Simulation summary

crystal & system & theory & remark & result \\
\hline
a free-standing (-111) film of 5 cation layers cut from monoclinic (P21/c) HfO2 & with 1 HF taken up on each face per 44 Å² cell & r²SCAN+rVV10 & not checked against measurements; sensitive to the arrangement of H; the k-mesh can miss a band edge & electron affinity (from the bulk band edge, face with the higher vacuum level) 3.04 eV; electron affinity (from the bulk band edge, face with the lower vacuum level) 2.31 eV \\
unsupported (100) nanosheet comprising 6 cationic layers of orthorhombic Pca21-Hf₀.₅Zr₀.₅O₂ & c as the polar axis, Hf layers alternating with Zr layers, each surface carrying 3 adsorbed H₂O per 26 Å² & HSE06 on r²SCAN+rVV10 geometries & not checked against measurements; some molecules are loosely bound and turn easily; sensitive to the arrangement of H; the k-mesh can miss a band edge & electron affinity (from the bulk band edge, polarization's positive face) 0.38 eV; electron affinity (from the bulk band edge, polarization's negative face) 1.71 eV \\
unsupported (010) nanosheet comprising 8 cationic layers of orthorhombic Pca21-ZrO₂ & polar axis ∥ c, uncapped, with in-plane lattice relaxation, areas quoted as cut & one-shot HSE06 on r²SCAN+rVV10 orbitals and geometries & not checked against measurements; the k-mesh can miss a band edge & electron affinity (from the bulk band edge, mean of both faces) 2.81 eV \\
free-standing (100) nanosheet of β-Ga₂O₃ (C2/m) containing 6 layers of cations & indexed on a 12.2 × 3.0 × 5.8 Å cell, 2×1 cell, with 1 × (O replaced by 2 Cl) on each face per 35 Å² cell & one-shot HSE06 on r²SCAN+rVV10 orbitals and geometries & not checked against measurements; the k-mesh can miss a band edge & electron affinity (from the bulk band edge, mean of both faces) 5.92 eV \\